First-principles data

orthorhombic PrFe4Si2 (Cmmm, orthorhombic); DFT (PBE); incompressibility: 103 GPa
tetragonal Hg3ZnSe4 (I-42m, tetragonal); r2SCAN+rVV10; calculated bandgap energy: 0.00 eV